Computed values

SrMgAgAl2 [Imm2] was studied in r²SCAN, where its colour CIELAB (L*) equals 82, its colour CIELAB (a*) equals -2, its colour CIELAB (b*) equals 3 and its colour CIELAB (C*) equals 4.

Within r²SCAN, Hf2TiNi4Ge4 [Immm] is found to have a colour CIELAB (L*) of 76, a colour CIELAB (a*) of 2, a colour CIELAB (b*) of 5 and a colour CIELAB (C*) of 5.

Hf2RuPt5 [Pbam] was studied in r²SCAN, where its colour CIELAB (L*) equals 77, its colour CIELAB (a*) equals -1, its colour CIELAB (b*) equals -2 and its colour CIELAB (C*) equals 2.

Within r²SCAN, ScTaCoRu [P4mm] is found to have a colour CIELAB (L*) of 76, a colour CIELAB (a*) of -1, a colour CIELAB (b*) of -3 and a colour CIELAB (C*) of 3.

CoNi2 [Cmcm] was studied in r²SCAN, where its colour CIELAB (L*) equals 85, its colour CIELAB (a*) equals 0.00, its colour CIELAB (b*) equals -1 and its colour CIELAB (C*) equals 1.

Within r²SCAN, LaAl2Ge2 [P-3m1] is found to have a colour CIELAB (L*) of 73, a colour CIELAB (a*) of 0.00, a colour CIELAB (b*) of -5 and a colour CIELAB (C*) of 5.

WFe2Pt [I-4m2] was studied in r²SCAN, where its colour CIELAB (L*) equals 79, its colour CIELAB (a*) equals 1, its colour CIELAB (b*) equals -2 and its colour CIELAB (C*) equals 2.

Within r²SCAN, LuMnSi [Pnma] is found to have a colour CIELAB (L*) of 73, a colour CIELAB (a*) of -1, a colour CIELAB (b*) of -3 and a colour CIELAB (C*) of 3.